Calculated properties

r²SCAN+rVV10 run on C4H7CuNO5 [P2_1/c, no. 14] finished: elastic constant (C11) = 38.0 GPa, elastic constant (C12) = 15.4 GPa, elastic constant (C13) = 23.7 GPa, elastic constant (C22) = 47.7 GPa, elastic constant (C23) = 6.8 GPa, elastic constant (C33) = 40.4 GPa
r²SCAN run on beta-gallium oxide finished: elastic constant (C44) = 54.5 GPa, elastic constant (C55) = 74.4 GPa, elastic constant (C66) = 99.2 GPa, elastic constant (C15) = -19.2 GPa, elastic constant (C25) = 13.1 GPa, elastic constant (C35) = 8.9 GPa
r²SCAN+U run on BaNi(SeO4)2 [R-3, no. 148] finished: elastic constant (C15) = -0.8 GPa
r²SCAN+rVV10 run on Y5AsTe4 [I4/mmm, no. 139] finished: elastic constant (C11) = 119 GPa, elastic constant (C12) = 62.9 GPa, elastic constant (C13) = 36.7 GPa, elastic constant (C33) = 103 GPa, elastic constant (C44) = 25.2 GPa, elastic constant (C66) = 81.9 GPa
r²SCAN run on SrPdSn2 [Cmcm] finished: elastic constant (C11) = 83.7 GPa, elastic constant (C12) = 47.0 GPa, elastic constant (C13) = 28.6 GPa, elastic constant (C22) = 107 GPa, elastic constant (C23) = 61.4 GPa, elastic constant (C33) = 109 GPa
r²SCAN+rVV10 run on C24H32CuN8O4S2 [P-1, no. 2] finished: elastic constant (C11) = 28.3 GPa, elastic constant (C12) = 8.9 GPa, elastic constant (C13) = 10.1 GPa, elastic constant (C22) = 28.6 GPa, elastic constant (C23) = 13.0 GPa, elastic constant (C33) = 26.7 GPa
r²SCAN run on ScIrGe [Pnma, no. 62] finished: elastic constant (C44) = 87.0 GPa, elastic constant (C55) = 86.4 GPa, elastic constant (C66) = 84.2 GPa
r²SCAN+U run on CuCrF6 [R-3, no. 148] finished: elastic constant (C15) = -1.5 GPa
r²SCAN+rVV10 run on Rb2S2 [Immm] finished: elastic constant (C11) = 23.5 GPa, elastic constant (C12) = 12.0 GPa, elastic constant (C13) = 10.8 GPa, elastic constant (C22) = 24.0 GPa, elastic constant (C23) = 17.7 GPa, elastic constant (C33) = 30.0 GPa
r²SCAN run on La8ZnSi2 [C2/m, no. 12] finished: elastic constant (C11) = 52.0 GPa, elastic constant (C12) = 22.4 GPa, elastic constant (C13) = 28.0 GPa, elastic constant (C22) = 63.4 GPa, elastic constant (C23) = 37.1 GPa, elastic constant (C33) = 42.4 GPa
r²SCAN run on Ba2Sr2Pd3 [C2/m, no. 12] finished: elastic constant (C44) = 20.0 GPa, elastic constant (C55) = 10.0 GPa, elastic constant (C66) = 7.1 GPa, elastic constant (C15) = 3.4 GPa, elastic constant (C25) = 0.2 GPa, elastic constant (C35) = -10.3 GPa
r²SCAN+rVV10 run on Fe(SCN)2 (iron(II) thiocyanate) [C2/m, no. 12] finished: elastic constant (C44) = 10.9 GPa, elastic constant (C55) = 3.8 GPa, elastic constant (C66) = 15.8 GPa, elastic constant (C15) = 0.8 GPa, elastic constant (C25) = 0.8 GPa, elastic constant (C35) = 0.7 GPa
r²SCAN run on WO2(TeO3) [Cc, no. 9] finished: elastic constant (C44) = 46.5 GPa, elastic constant (C55) = 38.1 GPa, elastic constant (C66) = 23.6 GPa, elastic constant (C15) = -1.3 GPa, elastic constant (C25) = -10.3 GPa, elastic constant (C35) = -11.2 GPa
r²SCAN+U run on Na2ZnU2(C2O4)6·4H2O [P-1] finished: elastic constant (C45) = -4.8 GPa, elastic constant (C46) = -1.3 GPa, elastic constant (C56) = 0.1 GPa
r²SCAN run on CaV2TeO8 [C2/m] finished: elastic constant (C11) = 68.3 GPa, elastic constant (C12) = 45.1 GPa, elastic constant (C13) = 28.7 GPa, elastic constant (C22) = 165 GPa, elastic constant (C23) = 61.1 GPa, elastic constant (C33) = 105 GPa
r²SCAN run on ThCu2P2 [P-3m1] finished: elastic constant (C11) = 211 GPa, elastic constant (C12) = 57.3 GPa, elastic constant (C13) = 72.9 GPa, elastic constant (C33) = 227 GPa, elastic constant (C44) = 20.1 GPa, elastic constant (C14) = 11.9 GPa